DFT results

formula & space group & method & remark & result & experiment \\
\hline
IrFe & Pm3̄m & r2SCAN & - & maximum on-site magnetic moment 3.35 μ_B; saturation magnetization 0.00 T; Fermi-level spin polarization magnitude 0.00 %; energetic preference for ferromagnetism over the lowest-lying alternative ordering -138 meV per magnetic atom & - \\
In4SbAs2P & P-42m & r2SCAN & - & calculated density 5.38 g/cc; energy relative to competing phases 30 meV per atom; cohesive energy per atom 2.97 eV per atom & - \\
BaNb2O6 & Fddd & HSE06 & - & magnetic moment per atom 0.00 μB/atom & - \\
ScB3C3 & P63/mcm & r2SCAN & - & formation energy -0.35 eV per atom & - \\
Cd₅S₅H₂Br₂ & P2₁/m & HSE06+D3 & - & magnetic moment per atom 0.00 μB/atom & - \\
Sc₃Lu₂O₇ & C2/m & r2SCAN & - & magnetic moment per atom 0.00 μB/atom & - \\
Zn₂CuNi(110) slab & Fm3̄m & RPBE & relaxed again to a volume 8% larger than its try's & RPBE ΔE_ads(*H) -0.19 eV; ΔE_ads(CH₃) at the RPBE level 1.12 eV; ΔE_H* − ΔE_CH₃* from RPBE -1.31 eV & - \\
Al₂Sc & P6/mmm & r2SCAN & - & calculated density 3.01 g/cc; energy relative to competing phases 33 meV per atom; cohesive energy per atom 4.24 eV per atom; electronic DOS g(E_F) 0.35 per eV per atom & Al2Sc (Fd-3m): density 3.017 g/cm³ (X-ray density) \\